Calculated properties

gas-phase dissociative ionization e⁻ + Ta(NtBu)H2 → TaH2⁺ + NtBu + 2 e⁻ by PBE0-D3(BJ)//ωB97X-D3(BJ) (remark: not checked against measurements) → 0 K thermochemical limit for the reaction 13.69 eV
gas-phase dissociative electron attachment e⁻ + Ni(vtms)(CO)2 → Ni(vtms)(CO)⁻ + CO, vtms: vinyltrimethylsilane by B2GP-PLYP-D3(BJ)//ωB97X-D3(BJ) (remark: not checked against measurements; the double hybrid and the other functionals disagree; spin-contaminated) → 0 K thermochemical limit for the reaction 2.87 eV
Ge–Br bond cleavage on electron attachment to gas-phase GeBr giving Br⁻ and neutral Ge by PBE0-D3(BJ)//ωB97X-D3(BJ) (remark: not checked against measurements; an atom's spin-orbit lowering may be too small) → 0 K thermochemical limit for the reaction 0.31 eV
the gas-phase dissociative ionization e⁻ + BF(NH3) → BF + NH3⁺ + 2 e⁻ by r2SCAN-D4//ωB97X-D3(BJ) (remark: not checked against measurements) → 0 K thermochemical limit for the reaction 10.01 eV
gas-phase dissociative electron attachment e⁻ + HfBr(NMe2) → HfBr⁻ + NMe2 by B2GP-PLYP-D3(BJ)//ωB97X-D3(BJ) (remark: not checked against measurements; the spin-orbit correction may lower a closed shell slightly too much) → 0 K thermochemical limit for the reaction 3.69 eV
gas-phase ion-pair formation e⁻ + SiH3Et → SiH3⁻ + C2H5⁺ + e⁻ by CCSD(T)//ωB97X-D3(BJ) (remark: not checked against measurements) → 0 K thermochemical limit for the reaction 10.28 eV
the gas-phase ion-pair formation e⁻ + MoCp(CO)3 → Mo(CO)3⁺ + Cp⁻ + e⁻ by PBE0-D3(BJ)//ωB97X-D3(BJ) (remark: not checked against measurements) → 0 K thermochemical limit for the reaction 10.17 eV
gas-phase dissociative ionization e⁻ + ZnEt(OEt) → Zn(OEt) + C2H5⁺ + 2 e⁻ by CCSD(T)//ωB97X-D3(BJ) (remark: not checked against measurements) → 0 K thermochemical limit for the reaction 11.17 eV